Calculated properties

mBEEF gives Fe1 Ge3 Mn4 (P-31m, no. 162) a density of states within about 0.4 eV of the Fermi energy of 0.423 states/eV per atom, an electron spin polarization in an energy window around E_F of -20.40 % and a maximum local spin moment of 3.552 μ_B.

LDA (VWN) gives ScNi5 (P6/mmm) a density of states within about 0.4 eV of the Fermi energy of 1.180 states/eV per atom and a maximum local spin moment of 0.000 μ_B.